Calculated properties

Calculations on Zr₅Ni₄Al (201) (space group P4/m) (2 Ni termination above Zr) with r²SCAN yield a directionally averaged tensile surface stress of 1.7 N/m.
With r²SCAN, we obtain for the (001) surface of LuTiSi (space group P4/nmm) (ending in Lu over Si) a directionally averaged tensile surface stress of 1.3 N/m.
With r2SCAN+rVV10, we obtain for K₂PdCl₄ (111) (space group P4/mmm) (Cl termination above K₂PdCl₂) a directionally averaged tensile surface stress of 0.1 N/m.
With r²SCAN, we obtain for Y₂Pt₆Al (110) (space group C2/m) (Pt termination above Y) a directionally averaged tensile surface stress of 1.4 N/m.
With r²SCAN, we obtain for the (010) surface of Ba3BiO6 (space group P21/c) (ending in O over O and BaO) a directionally averaged tensile surface stress of 0.1 N/m.
With r2SCAN+U, we obtain for AgCrF₄ (100) (space group P2₁/c) (half a plane of Ag termination above F) a directionally averaged tensile surface stress of -0.5 N/m.
With r²SCAN, we obtain for the (101) surface of Hf2Zn (space group I4/mmm) (ending in half a plane of Zn over Hf) a directionally averaged tensile surface stress of 2.3 N/m.
Calculations on the (211) surface of ZrNi4As2 (space group P42/mnm) (ending in Ni over NiAs) with r²SCAN yield a directionally averaged tensile surface stress of 1.7 N/m.